## (0001) surface of α-quartz SiO<sub>2</sub> with 9.7 F per nm², etch step (*O)SiF3 + F(g) → *O• + SiF4(g) (F• breaking the last Si-O back bond, from the Si side; once the site has reacted with 1 HF), surface unit cell of 1.44 nm²
transition-state theory on RPBE//r2SCAN+rVV10 results
remark: r2SCAN+rVV10 missed its lab check on barriers; semilocal DFT tends to lower or remove radicals' barriers
log10 of the rate of crossing the barrier in s⁻¹ (from the gas at 1 Torr, per free site, 25 °C): 1.2
log10 of the rate of crossing the barrier in s⁻¹ (from the gas at 1 Torr, per free site, 250 °C): 2.4
log10 of the rate of crossing the barrier in s⁻¹ (from the gas at 1 Torr, per free site, 600 °C): 3.1

## HF-mediated splitting of the Ti–O bond in the Ti(OH)<sub>3</sub>-OSi(OH)<sub>3</sub> cluster model of titanium silicate in aqueous media, microsolvated by 3 extra waters, 1 mol/L etchant, metal binds the entering ligand first
ωB97M-V/C-PCM//B3LYP-D4 results
remark: this method missed its lab check; the change with temperature is unreliable; the metal has fewer neighbors than in many solids, so may react far more easily than its film; the metal may hold too few waters; ωB97M-V's barriers on metals are below measured ones; forms with a further bridge, which can be much lower, were left out
log10 of the Eyring rate per bond in s⁻¹ (80 °C, 1 mol/L of etchant): 4.2

## amorphous InGaZnO4 with 6.9 OH per nm², band of the Ga-O stretch of O bonded to Al, Ga and In (mixed with the Al-O stretch of O bonded to Al, Ga and In; skeletal bend at In bonded to five O; one mode per cell) at the reacting site after the step O-H* + AlMe3 → O-AlMe2* + CH4, 1.2 nm² cell
r2SCAN+rVV10 results
remark: one small patch, and a learned potential made the glass; the product may have lower forms
mean length of the stretching bonds: 1.817 Å
Cartesian force constant between the bond's two atoms (along the bond): 15.9 eV/Å²
share of the named motion in the band: 35 %

## diamond (C), Ni<sub>C</sub> center, charge +1, spin 1/2, about C2v symmetry, nucleus: C with 3 C at 1.51 to 1.52 Å and 1 Ni at 1.78 Å, 1.78 Å from the atom with the most spin, mean of 2 alike
r2SCAN on HSE06 geometries results
net spin on the atom (in its Voronoi cell): -0.004 electrons

## m-HfO<sub>2</sub>, (In<sub>Hf</sub>–Li<sub>i</sub>) defect complex, charge -1, spin 1/2, about C1 symmetry, nucleus: Hf with 7 O at 2.04 to 2.24 Å, 3.6 Å from the atom with the most spin
r2SCAN on HSE06 geometries results
remark: hardly checked against measurements for such a metal; this charge is never the stable one; the orbital term is left out, and may be large; the isotropic part lacks core polarization
isotropic ¹⁷⁷Hf hyperfine coupling a: 7.67 MHz
axial ¹⁷⁷Hf hyperfine coupling b (A∥ = a + 2b): -0.32 MHz

## wurtzite AlN (P63mc), Zn on Al's site next to interstitial H, charge -1, spin 1/2, about Cs symmetry, nucleus: Al with 4 N at 1.84 to 1.91 Å, 3.9 Å from the atom with the most spin, mean of 2 alike
DD-PBE0 on HSE06 geometries results
remark: this charge is never the stable one
quadrupole coupling eQVzz/h of ²⁷Al: -3.95 MHz
net spin on the atom (in its Voronoi cell): 0.014 electrons

## HfZrO<sub>4</sub> (Pc, monoclinic), S<sub>O</sub> center, polar orthorhombic phase, Hf and Zr in alternate (001) planes, charge +1, spin 1/2, on the O site with 2 Hf and 1 Zr at a mean 2.11 Å, about C1 symmetry, nucleus: Zr with 6 O at 2.03 to 2.35 Å and 1 S at 2.50 Å, 2.5 Å from the atom with the most spin
PBEsol on HSE06 geometries results
remark: this charge is never the stable one; the isotropic part is numerically unsure by about 3 MHz; the isotropic part lacks core polarization
isotropic ⁹¹Zr hyperfine coupling a: 5.56 MHz

## (110)-oriented silicon in which every top surface atom carries one H atom, etch step (*Si)(*SiH)2Si(OH) + H2O(g) + NH3(g) → (*SiH)2Si(OH)2 + *SiH + NH3(g) (H2O breaking the Si-Si back bond, with NH3 as the proton's relay), 1.25 nm² supercell
r2SCAN+rVV10 results
remark: this method missed its lab check on barriers; a higher saddle may lie on the way; the saddle covers only a later part of the step; the saddle covers only part of the step
reverse barrier (from the adsorbed products): 1.30 eV

## clean Rh(111) single-crystal surface, ordered monolayer of the alcohol C18H38O (R-OH → RO* + ½ H2, R = octadecyl), packing density 4.6 molecules/nm², 2 per supercell
rev-vdW-DF2 results
remark: this kind of calculation missed its lab check
monolayer thickness (from the uncoated surface's top atom to the molecules', not counting H): 19.9 Å

## H<sub>2</sub> on Mo(321) with 1.8 preadsorbed C<sub>6</sub>H<sub>6</sub> per nm², 1.67 nm² surface supercell
RPBE//rev-vdW-DF2 results
remark: the same calculation in rev-vdW-DF2 missed its lab check on clean surfaces; it may split as it lands
adsorption energy (negative if bound): -0.04 eV

## PtSi (Pnma), MnP-type structure, axes b < a < c, in shear on (101) along [010], other stresses relaxed
PBEsol results
remark: in r2SCAN the structure is unstable, or nearly so, even before it's strained
true shear stress (at 17.5% shear strain): 7.91 GPa
true shear stress (at 19.2% shear strain): 7.82 GPa
true shear stress (at 21% shear strain): 4.29 GPa

## interstitial hydrogen in amorphous gallium zinc oxide (Ga:Zn = 1:2), 156-atom supercell, sample 3
r2SCAN + transition-state theory results
remark: a learned potential made the glass; the activation energy is too high, to judge by measurements
log10 of the defect's diffusivity in cm²/s (charge +1, at 100 °C): -17.2

## decomposition of SiH<sub>3</sub>CH<sub>3</sub>* to SiH<sub>2</sub>CH<sub>3</sub>* + H* over silicon-terminated tetragonal MoSi<sub>2</sub>(112) with preadsorbed bromine (6.5 atoms/nm²), 1.24 nm² surface supercell
r2SCAN+rVV10//rev-vdW-DF2 results
remark: the same calculation in rev-vdW-DF2 missed its lab check on clean surfaces' barriers; the layer has a lower arrangement that the search missed; the surface itself rearranges; the layer rearranges into a higher form than its reference, and a lower one may exist
energy of the transition state relative to the gas-phase reactant: 0.82 eV

## Co(CH<sub>2</sub>CHCH<sub>2</sub>)(CO)* → Co(CH<sub>2</sub>CHCH<sub>2</sub>)* + CO* on Co/Si-terminated CoSi<sub>2</sub>(110)
rev-vdW-DF2 results
Co-C distance in the transition state (breaking bond): 2.12 Å
magnitude of the transition state's imaginary frequency (rigid slab): 141 cm-1
net Bader charge on the adsorbate in the transition state: -0.49 e
zero-point correction to the forward barrier: -0.01 eV

## exchange reaction SnH<sub>3</sub>(CH<sub>3</sub>)(g) + AlH<sub>3</sub>(g) → SnH<sub>4</sub>(g) + AlH<sub>2</sub>(CH<sub>3</sub>)(g)
transition-state theory with Eckart tunneling on ωB97M-V//ωB97X-D3(BJ) results
remark: not checked against measurements
log10 of the reaction probability per collision (100 °C, high-pressure limit): -10.5
log10 of the reaction probability per collision (200 °C, high-pressure limit): -9.1
log10 of the reaction probability per collision (300 °C, high-pressure limit): -8.2
log10 of the reaction probability per collision (400 °C, high-pressure limit): -7.5

## cyclo[C(CH<sub>3</sub>)N(CH<sub>3</sub>)SiN(CH<sub>3</sub>)]* ring-opening to SiN(C(CH<sub>3</sub>)(NCH<sub>3</sub>))(CH<sub>3</sub>)* over Ni(111)
harmonic transition-state theory on RPBE//rev-vdW-DF2 results
log10 of the forward rate constant in s⁻¹ (200 °C): 8.3
log10 of the forward rate constant in s⁻¹ (300 °C): 9.1
log10 of the forward rate constant in s⁻¹ (400 °C): 9.7
log10 of the backward rate constant in s⁻¹ (300 °C): -0.3

## prereaction complex for gas-phase formation of In(CH<sub>3</sub>)<sub>2</sub>(OOH) and CH<sub>4</sub> from In(CH<sub>3</sub>)<sub>3</sub> and H<sub>2</sub>O<sub>2</sub> by protonolysis, calculated as a singlet
ωB97X-D3(BJ) results
In-C distance (bond that the reaction breaks): 2.18 Å
In-C Mayer bond order (bond that the reaction breaks): 0.97
H-O distance (bond that the reaction breaks): 0.98 Å
H-O Mayer bond order (bond that the reaction breaks): 0.94
In-O distance (bond that the reaction forms): 2.49 Å
In-O Mayer bond order (bond that the reaction forms): 0.21

## TiN(100) surface without adsorbates, one impact of a neutral 5 eV F atom, normal incidence, impact line 1.08 Å from a top N atom and 1.12 Å from a Ti atom 0.2 Å below the top, slab at 0 K
r2SCAN molecular dynamics results
remark: one trajectory, not a mean
greatest depth of the F (below the host's highest atom, negative above it): -0.85 Å
closest approach of the projectile to any N atom: 1.83 Å
closest approach of the projectile to any Ti atom: 1.43 Å

## initially bare β-Si3N4(10-10), after adsorbing 3.0 H per nm², 1.32 nm² cell
r2SCAN+rVV10 results
remark: a rebuilt layer, which a real surface needn't reach
highest occupied level of the slab's upper half (relative to vacuum): -5.08 eV
lowest unoccupied level of the slab's upper half (relative to vacuum): -2.69 eV

## gas-phase reaction VOCl<sub>3</sub> + CH<sub>3</sub>CH(CH<sub>3</sub>)OH → VO(CH<sub>3</sub>CH(CH<sub>3</sub>)O)Cl<sub>2</sub> + HCl
PW6B95-D3(BJ)//ωB97X-D3(BJ) results
remark: the same calculation in ωB97M-V missed its lab check on transition metals' reaction enthalpies
reaction enthalpy at 298 K: -26.5 kJ/mol

## aqueous cleavage of the Si-O bond of Si(CH=CH2)(CH3)2-OSiH3 (a cluster model of a silylated oxide or low-k film) by H3PO4, 3 extra explicit H2O, [etchant] = 1 M, direct route, no adduct
B3LYP-D4/C-PCM results
remark: this method missed its lab check
Gibbs energy rise at 25 °C (between the two points that set ωB97M-V's barrier): 105.0 kJ/mol

## SiH<sub>3</sub>N(CH<sub>3</sub>)<sub>2</sub> adsorbed on Si-terminated NbSi<sub>2</sub>(10-12) with 13.7 × 10¹⁴ atoms/cm² of predeposited Si, 1.53 nm² surface supercell
rev-vdW-DF2 results
remark: the surface itself rearranges; the layer has a lower arrangement that the search missed
net Bader charge on the adsorbate: -0.03 e
work function change on adsorption: -1.04 eV
highest harmonic wavenumber of the adsorbate: 3030 cm-1

## single Mo adatom at an A step (with a square microfacet) of Os(0001)
transition-state theory on PBEsol with r2SCAN+rVV10's prefactor results
remark: the same calculation in r2SCAN+rVV10 missed its lab check on barriers
rate per path of hopping along the step's foot (25 °C): 3.4e-13 s⁻¹
rate per path of hopping along the step's foot (100 °C): 4e-08 s⁻¹
rate per path of hopping along the step's foot (250 °C): 0.024 s⁻¹
rate per path of hopping along the step's foot (400 °C): 39 s⁻¹

## hydroxylated α-Al2O3(0001), with 15.3 bridging OH per nm², reaction O-H* + BEt3 → O-BEt2* + C2H6 (first ligand exchange), 1.37 nm² cell
RPBE//r2SCAN+rVV10 results
remark: not checked against measurements
adsorption energy before reaction (negative if bound): 0.42 eV
reaction energy (from the separated reactants to the separated products, at the best site found): -0.52 eV